First-principles data

Task: estimate the PBE result for Y$_{2}$ScIn$_{3}$ (P-3m1).
Answer: energy above competing phases 22 meV/atom

Q: What does r2SCAN+rVV10 give for K$_{2}$Ni$_{4}$GeP$_{3}$ (Pm)?
A: The energy above competing phases is 18 meV/atom and the states at Fermi level is 0.28 per eV per atom.

Task: estimate the r2SCAN result for CsCuPdF$_{6}$ (C2/c).
Answer: energy above competing phases 14 meV/atom

Task: estimate the PBE result for Ge$_{4}$Te$_{2}$SeS (P1).
Answer: energy above competing phases 24 meV/atom

Q: What does r2SCAN+rVV10 give for V$_{5}$F$_{12}$ (P-1)?
A: The energy above competing phases is 17 meV/atom and the states at Fermi level is 0.47 per eV per atom.

Task: estimate the PBE result for CsCuHfSe$_{3}$ (Cmcm).
Answer: energy above competing phases -54 meV/atom

Q: What does r2SCAN give for AgAsTeO6 (P312)?
A: The energy above competing phases is -26 meV/atom.

Q: What does r2SCAN+rVV10 give for CsNaAg$_{2}$Te$_{2}$ (P-6m2)?
A: The energy above competing phases is 45 meV/atom.

Task: estimate the r2SCAN result for LiMnAuAl (F-43m).
Answer: energy above competing phases 9 meV/atom and states at Fermi level 0.16 per eV per atom

Q: What does r2SCAN+rVV10 give for Si$_{2}$O$_{3}$(OH)$_{2}$·2H$_{2}$O (Cc)?
A: The energy above competing phases is 33 meV/atom.

Task: estimate the r2SCAN+rVV10 result for Rb$_{2}$AgTaS$_{4}$ (Fddd).
Answer: energy above competing phases -10 meV/atom

Q: What does r2SCAN+rVV10 give for Cd$_{13}$Sb$_{10}$ (P-1)?
A: The energy above competing phases is 12 meV/atom.